Simulation summary

At the r²SCAN+SOC level, IrAu8(110) (No. 139) (6.1 Å film) (remark: doubtful: it includes the strain energy of another functional's geometry) shows an E_surf of 1.2 J/m^2.
According to PBEsol, Co5Pt2(100) (No. 12) (8.0 Å film) has an E_surf of 2.8 J/m^2.